Calculated properties

formula & space group & method & remark & result \\
\hline
SrCu2P4 & I4/mmm & PBE & - & energy of formation -0.40 eV per atom \\
Fe$_{3}$Sn$_{2}$Sb & P6/mmm & r2SCAN & the magnetic order is undecided & largest atomic moment 2.72 μB; magnetisation 0.83 T; size of the spin polarisation at Fermi level 8 %; lead of parallel spins over the best other order 1 meV per magnetic atom \\
2H-LiNbSe$_{2}$ & - & QSGW with the vertex & - & band gap by QSGW with the vertex 1.09 eV; least direct gap by QSGW with the vertex 1.66 eV \\
Sr$_{4}$NiPdCu$_{2}$ & Pmm2 & r2SCAN & - & calculated band gap 0.00 eV \\